Calculated properties

According to r2SCAN+rVV10, a short-circuited Ru(0001)/Hf0.5Zr0.5O2(111)/Ru(0001) capacitor with a polar Pca2_1 film (6 cation planes thick, ordered alloy, hcp Ru strained to fit the film, abrupt single-domain model, polarization counted from cubic fluorite, with Sn in place of all the outermost cations at its top interface, polarized away from the top interface, at the interface that the polarization points toward) (remark: not checked against measurements; the film became distorted at an interface) has an areal density of contacts from the film's Hf to the electrode's Ru of 13.3 per nm², a shortest length of contacts from the film's Hf to the electrode's Ru of 3.03 Å and a mean length of contacts from the film's Hf to the electrode's Ru of 3.33 Å.